Calculated properties

formula	symmetry	system	functional	remark	surface energy [J/m^2]
Cs4HITe	No. 107	(100) surface, thickness t = 5.6 Å	WC	doubtful: it includes the strain energy of another functional's geometry	0.15
Ag2Al4Ni	No. 107	(100) surface, thickness t = 7.1 Å	PET-OMat-S (machine-learned potential)	doubtful: the cells may differ in a second way, such as a distortion that only some of them made, so their differences needn't come from the stated change	1.01
CuNiTa	No. 187	(11-20) surface, thickness t = 6.2 Å	WC	doubtful: it includes the strain energy of another functional's geometry	2.97
Pb4SSe3	P21/m	(001) surface, 12.1 Å film	r2SCAN	-	0.19
C2MoW	No. 44	(100) surface, thickness t = 7.2 Å	PBEsol	-	3.95
Ir2Ti3Zn3	No. 189	(10-10) surface, thickness t = 6.0 Å	MACE-MPA-0 (machine-learned potential)	-	2.09
tristrontium diarsenide	No. 71	(010) surface, thickness t = 11.9 Å	PBEsol	-	0.44
Mg3Y3Au2Ga	P-62m	(10-10) surface, 6.6 Å film	MACE-MPA-0 (machine-learned potential)	-	1.01
dilithium tungstate(IV)	-	(001) surface, thickness t = 12.5 Å	SevenNet-0+D3(BJ) (machine-learned potential)	-	0.81
As2Au2BaCa	No. 164	(11-20) surface, thickness t = 11.1 Å	PBEsol	-	0.82
InSSc2	No. 160	(11-20) surface, thickness t = 3.5 Å	HSE06	doubtful: it includes the strain energy of another functional's geometry	1.10
Al2AsSb	No. 26	(010) surface, thickness t = 7.2 Å	LDA	-	0.65
Ti5Sb3	I4/mcm	(101) surface, 7.2 Å film	r2SCAN	-	1.05
CuSSb	No. 62	(010) surface, thickness t = 7.9 Å	PBEsol	-	0.44
In2Te	P-3m1	(0001) surface, 22.1 Å film	PBEsol	-	0.39
CuK2S4V	No. 70	(100) surface, thickness t = 4.0 Å	r2SCAN+rVV10	doubtful: it includes the strain energy of another functional's geometry	0.99
Al3Ru2Zn	No. 123	(101) surface, thickness t = 8.7 Å	PBEsol	-	2.51
In2SnSrZn	No. 107	(100) surface, thickness t = 4.7 Å	r2SCAN+D3(BJ)	-	0.73
honeycomb layered Co2Na3O6Sb	-	(010) surface, thickness t = 9.1 Å	HSE06	doubtful: it includes the strain energy of another functional's geometry	0.65
Au2BaBiSb	No. 129	(100) surface, thickness t = 4.9 Å	SOGGA	doubtful: it includes the strain energy of another functional's geometry	0.60
MgTiAuAg	F-43m	(110) surface, 4.6 Å film	r2SCAN+rVV10	-	1.40
GeNiTi	No. 62	(010) surface, thickness t = 7.4 Å	r2SCAN	-	2.35
Pd2SiYb	No. 62	(010) surface, thickness t = 6.9 Å	PET-OMat-S (machine-learned potential)	-	1.63
Cs2K2O4Os	No. 12	(010) surface, thickness t = 9.6 Å	HSE06	-	0.43
Ba2InZn	No. 225	(110) surface, thickness t = 11.6 Å	r2SCAN	-	0.45
MoN2Ta	No. 187	(11-20) surface, thickness t = 4.3 Å	r2SCAN	-	2.73
HgMgSe2	No. 122	(110) surface, thickness t = 10.6 Å	SevenNet-0 (machine-learned potential)	-	0.28
Ag2SnTe3	No. 43	(010) surface, thickness t = 13.5 Å	HISS	doubtful: it includes the strain energy of another functional's geometry	0.32
CHf2Se MAX phase	-	(11-20) surface, thickness t = 5.1 Å	rev-vdW-DF2	doubtful: it includes the strain energy of another functional's geometry	2.39
CuGa4Ir2Sr	No. 166	(11-20) surface, thickness t = 8.5 Å	vdW-DF-cx	doubtful: it includes the strain energy of another functional's geometry	1.30
BaCaGaIr	No. 160	(11-20) surface, thickness t = 8.6 Å	SOGGA	doubtful: it includes the strain energy of another functional's geometry	0.71
platinum monoboride	No. 139	(100) surface, thickness t = 5.7 Å	PET-MAD-S 1.6 (machine-learned potential)	-	2.15